According to PBEsol, CoMgO₄Pt₂ (P2/m) has a mean distance between the magnesium site and the 6 closest atoms of 1.995 Å.